First-principles data

α-HfNI by r2SCAN+D4 → exfoliation energy per unit area 10.9 meV/Å^2
YGaI (P-3m1) by r2SCAN+rVV10 → exfoliation energy per unit area 14.6 meV/Å^2
LiOH (P4/nmm) by r2SCAN+rVV10 → exfoliation energy per unit area 20.1 meV/Å^2
W2O2BrCl3 (Cm) by r2SCAN+rVV10 → exfoliation energy per unit area 16.0 meV/Å^2
Zr2Te4O11Cl2 (P-1) by r2SCAN+rVV10 → exfoliation energy per unit area 33.5 meV/Å^2
Cd6Se5Br2 (I-4m2) by r2SCAN+D4 → exfoliation energy per unit area 10.4 meV/Å^2
InGeTe3 (R-3) by r2SCAN+rVV10 → exfoliation energy per unit area 16.9 meV/Å^2